Q: What does BLYP give for Rb2PdCuF6 [Fm-3m]?
A: The calculated VBM–CBM gap is 0.00 eV.

Q: What does SevenNet-0 (machine-learned potential) give for RhCu2Ga intermetallic [P4/mmm]?
A: The compression modulus is 159 GPa.

Task: estimate the PET-OMat-S (machine-learned potential) result for Al2PAs [R-3m].
Answer: volume 23.0 Å^3/atom

Q: What does DFT (PBEsol) give for Na4HClBr2 [P2/m]?
A: The enthalpy of formation is -1.32 eV/atom.

Task: estimate the HISS result for TaFeNiAl [I-4m2].
Answer: calculated VBM–CBM gap 0.00 eV

Task: estimate the r2SCAN meta-GGA result for Cs2La2ZnCdTe6 [Amm2].
Answer: lowest zone-center optical phonon frequency (negative if imaginary) 22.20 cm⁻¹, one-third of the trace of the high-frequency dielectric tensor 5.625 and static refractive index n(0) averaged over directions 2.372

Q: What does r2SCAN meta-GGA give for scandium indium yttrium nitride (ScIn2YN4) [R3m]?
A: The average electron effective mass is 0.43 m_e.

Task: estimate the DFT (PBEsol) result for GaAlInBP4 [Pm].
Answer: enthalpy of mixing ΔH_mix from the Amm2 end members GaAl2BP4 and GaIn2BP4 11.20 meV atom⁻¹

Task: estimate the HSE06 hybrid DFT result for manganese iron oxide (MnFeO3) [R3].
Answer: volume 10.1 Å^3/atom

Task: estimate the SevenNet-0 (machine-learned potential) result for NbRuN2 [Pmc21].
Answer: enthalpy of formation -0.24 eV/atom

Q: What does DFT (PBEsol) give for silver(III) oxide [Fdd2] (+1.5% uniaxial strain along [001])?
A: The ΔE vs. the undeformed cell is 0.294 meV atom⁻¹ and the axial stress under uniaxial loading (tensile positive) is 0.504 GPa.

Task: estimate the DFT (PBEsol) result for Ba6Bi3IBr2 [C2/m].
Answer: hole conductivity effective mass (directional harmonic mean) 0.420 m_e, G_VRH 12.21 GPa, E_Hill 30.78 GPa, Poisson's ratio (Hill) 0.260 and longitudinal sound velocity vl (polycrystalline) 2.580 km s⁻¹

Task: estimate the PET-OMat-S (machine-learned potential) result for Cd3BeS2Se2 [R3m].
Answer: enthalpy of formation -0.63 eV/atom

Task: estimate the DFT (PBEsol) result for TiRhSn intermetallic [P63/mmc] (remark: without LO-TO splitting).
Answer: highest Γ-point phonon frequency 269 cm⁻¹

Q: What does r2SCAN meta-GGA give for Hf2VPt intermetallic [Fm-3m]?
A: The N(E) within ~0.2 eV of EF is 0.944 states/eV per atom, the average vF is 2.937 10⁵ m/s, the spin polarization near the Fermi level is -28.54 %, the largest atomic spin magnetic moment is 1.795 μB, the ħω_p (directional average) is 3.848 eV and the orientation-averaged ρλ product is 11.37 10⁻¹⁶ Ω m².

Q: What does PET-MAD-S 1.6 (machine-learned potential) give for strontium copper silicide (SrCu2Si) [P63/mmc]?
A: The volume is 19.7 Å^3/atom.

Q: What does r2SCAN meta-GGA give for copper manganese zirconium telluride (Cu2MnZrTe4) [Fmm2]?
A: The volume is 29.5 Å^3/atom.

Task: estimate the optPBE-vdW result for Y2Cu3In [Cm].
Answer: N(E) within ~0.2 eV of EF 0.621 states/eV per atom

Task: estimate the DFT-LDA result for dihafnium nitride [I41/amd].
Answer: N(E) within ~0.2 eV of EF 0.429 states/eV per atom

Task: estimate the DFT (PBEsol) result for Hf2RhNi intermetallic [P4/mmm].
Answer: lowest zone-center optical phonon frequency (negative if imaginary) 79.69 cm⁻¹

Task: estimate the DFT (PBEsol) result for potassium lithium fluoride (KLi2F3) [Immm] (-1.6% biaxial strain in the (010) plane).
Answer: calculated VBM–CBM gap 7.30 eV

Q: What does PET-OMat-S (machine-learned potential) give for Zr3MoPt2 intermetallic [P4/mmm]?
A: The volume is 18.7 Å^3/atom.

Task: estimate the HISS result for potassium magnesium copper sulfide (KMgCuS2) [P2/c] (at 3 GPa).
Answer: lowest zone-center optical phonon frequency (negative if imaginary) 42.39 cm⁻¹

Q: What does DFT-LDA give for barium magnesium gallium silicide (BaMg4Ga2Si) [P4/mmm]?
A: The volume is 22.6 Å^3/atom.